## InGaZnO4 in P2/m, Si on Ga's site next to interstitial O, Ga and Zn ordered in rows, charge 0, spin 1/2, about C1 symmetry, nucleus: Ga with 5 O at 1.83 to 2.16 Å, 3.46 Å from the atom with the most spin
DFT-HSE06 results
remark: this charge is never the stable one; the isotropic part lacks core polarization
Fermi contact term for ⁶⁹Ga: -45.2 MHz
axial hyperfine coupling constant b of ⁶⁹Ga (with A∥ = a + 2b): 2.88 MHz